Calculated properties

compound; symmetry; system; method; result
CuAl5; P4/mmm; -; EAM (force field); atomic volume 15 Å3/atom
ZrPdHg2; P4/mmm; -; HSE06; computed energy gap 0.0 eV
Cu4AuSn; C2; -; PET-OMAD-S (machine-learned potential); heat of formation 0.0 eV/atom
Cd3Zn4O7; Cm; -; r2SCAN; "cell length a 5.780 Å; b lattice parameter 3.338 Å; lattice parameter c 19.78 Å"
HfCrFeAl; F-43m; (110) surface, 4.3 Å film; r2SCAN; largest atomic spin magnetic moment 3.493 μB
RhPd(11-20) surface; P3m1; film thickness 5.4 Å; PBEsol; electronic DOS in a window of about ±0.2 eV centered on the Fermi energy 1.901 states/eV per atom
Mg3MnO4; Pmmm; N incorporated on the O sublattice (site 1 of 3), 1 of 16 replaced; HSE06; "computed widest gap in the density of states around EF 3.294 eV; computed energy gap between occupied and unoccupied states 0.000 eV"
FePt3Ga(001) surface; C2/c; film thickness 8.7 Å; r2SCAN; surface energy σ 1.6 J/m²